Crystal, Space group, Functional, Remark, Result
Ti5AlGe3, "P63/mcm, hexagonal", r2SCAN, -, NN Ti–Al separation 2.57 Å; NN Ti–Ge separation 2.62 Å; shortest Ti–Ti distance 2.68 Å
Rb2KAcCl6, P21/c, r2SCAN+rVV10, -, average Bader volume of Rb 29.2 Å³; average Bader volume of K 21.0 Å³; average Bader volume of Ac 24.4 Å³; average Bader volume of Cl 39.0 Å³
Y2RuGe, "Amm2, orthorhombic", r2SCAN, -, EFG tensor eigenvalue V_zz for Ru -7.71 ×10²¹ V/m²; η_Q(Ru) 0.64; Ru quadrupolar coupling constant C_Q (absolute value) 85.8 MHz; highest zero-field quadrupole resonance frequency of the Ru nuclei 24.1 MHz; EFG tensor eigenvalue V_zz for Ge 1.24 ×10²¹ V/m²; η_Q(Ge) 0.81
Ca4RuSn, "C2/c, monoclinic", r2SCAN, -, average Ca Bader charge 1.22 e; average Ru Bader charge -2.23 e; average Sn Bader charge -2.66 e
Al2AsP, P-4m2, r2SCAN, -, stiffness coefficient c11 157 GPa; stiffness coefficient c12 31.3 GPa; stiffness coefficient c13 60.9 GPa; stiffness coefficient c33 127 GPa; stiffness coefficient c44 62.3 GPa; stiffness coefficient c66 32.9 GPa
W3Cr2, "P4/mmm, tetragonal", r2SCAN, -, average W Bader charge -0.17 e; average Cr Bader charge 0.26 e
TlBiSeS, "R3m, rhombohedral", r2SCAN+rVV10, -, occupation n_6s per Tl atom 1.9; VBM-referenced center of mass of the occupied Tl 6s partial DOS -4.82 eV; occupation n_6p per Tl atom 1.0; occupation n_6s per Bi atom 2.0; VBM-referenced center of mass of the occupied Bi 6s partial DOS -10.48 eV; occupation n_6p per Bi atom 2.2
YPtGa2Al4, P4/mmm, r2SCAN, -, wavelength of the dip in reflectivity 410 nm; dip reflectance 50 %
NiRh2Cu6, "P-1, triclinic", r2SCAN, -, magnetic moment 0.00 μB per atom
ZrTiZnIn, "P4mm, tetragonal", r2SCAN, -, L* 75; CIELAB red-green coordinate a* -1; CIELAB b* 4; chroma (C*_ab) 4
RbNdP4O12, C2/c, r2SCAN shifted to the HSE06 gap, 4f levels left out, direct optical absorption onset E_onset at 1 μm⁻¹ 7.93 eV; calculated absorption threshold measured from the band-gap energy 0.52 eV; direct optical absorption onset E_onset at 10 μm⁻¹ 8.64 eV; direct contribution to the absorption coefficient at 589 nm 0.00 per μm; limiting efficiency of a 0.5-micrometre-thick solar cell based on the direct absorption spectrum 0.0 %
Hf2Nb4C3P3, "C2/c, monoclinic", r2SCAN, -, N(E_F) with SOC 0.26 per eV per atom; SOC-corrected cohesive energy 6.89 eV per atom
MnPtTe4, "C2/m, monoclinic", r2SCAN+rVV10, -, magnetic moment 0.00 μB per atom
Na2ZnF5, "Immm, orthorhombic", r2SCAN, -, Zn atomic magnetic moment μ(Zn) 0.29 Bohr magnetons
BaCaHgCl6, "P-31c, trigonal", r2SCAN+rVV10, -, average Bader volume of Ba 28.3 Å³; average Bader volume of Ca 13.0 Å³; average Bader volume of Hg 19.6 Å³; average Bader volume of Cl 34.7 Å³
Y2Au3Si, "Fmmm, orthorhombic", r2SCAN, -, interband part of Im ε(ω) at a photon energy of 0.5 eV 45; interband part of Im ε(ω) at a photon energy of 0.75 eV 55; interband part of Im ε(ω) at a photon energy of 1 eV 44; interband part of Im ε(ω) at a photon energy of 1.25 eV 27; interband part of Im ε(ω) at a photon energy of 1.5 eV 16; interband part of Im ε(ω) at a photon energy of 2 eV 10
C4H7CuNO5, "P21/c, monoclinic", r2SCAN+rVV10, -, effective mass of electrons at an angle of 18° to [101] 4.0 m_0; m_e* along b 7.4 m_0; effective mass of electrons at an angle of 21° to [10−1] 44 m_0
Co2As2O7, P-1, r2SCAN+U, -, average Bader volume of Co 9.8 Å³; average Bader volume of As 7.3 Å³; average Bader volume of O 13.7 Å³
K2NaBiO4, I-4, r2SCAN, -, conduction-band effective mass parallel to the ab plane 0.68 m_0; effective mass of electrons along the crystallographic c axis 0.63 m_0
Y2ScAs2, P4/mbm, r2SCAN, -, atomic volume 22.8 Å^3/atom
Ba3In2Al3, "P63/mmc, hexagonal", r2SCAN, -, formation enthalpy -0.43 eV per atom
MgNiFe4O8, "C2/m, monoclinic", HSE06, -, maximum absolute local magnetic moment on Fe (atomic-sphere integration) 4.00 Bohr magnetons; maximum absolute local magnetic moment on Ni (atomic-sphere integration) 1.67 Bohr magnetons
perovskite ScRhO3, -, r2SCAN, -, calculated electronic band gap 1.43 eV
Sr(SH)2·2H2O, C2/m, r2SCAN+rVV10, -, electron density-of-states effective mass 0.41 m_0; effective density of states at the conduction band edge at room temperature 6.7e+18 per cm³; energy distance from the lowest conduction band to the next 1.00 eV; effective mass of a hole (m*_h) 2.7 m_0; hole density-of-states effective mass 4.6 m_0; effective density of states in the valence band at room temperature 2.5e+20 per cm³